Computed values

r2SCAN on r2SCAN+rVV10 geometries predicts that hexagonal 2H-MoTe₂ (P63/mmc) with Te sites 1% occupied by Sb (2.6×10²⁰ dopants/cm³) (bulk layered material, ordered neutral dopants, lattice constants fixed at pristine r2SCAN+rVV10 values, SOC neglected) (remark: the same calculation in HSE06 missed its lab check; the sampled k-points may miss some valleys) has a hole effective mass from the plasma frequency (undoped host in jellium, same p) of 1.31 m_e and an unscreened ħω_p (undoped host, same hole concentration in jellium) of 0.523 eV.
HSE06 on r2SCAN+rVV10 geometries gives GaN, layered hexagonal, buckling suppressed by constraint, cation-site dopants Be (8.33%) and Ti (8.33%) (cell and ions relaxed to zero stress, single Ga₄₀Be₄Ti₄N₄₈ SQS cell) (remark: not checked against measurements) an energy relative to the wurtzite phase of 373.2 meV per formula unit.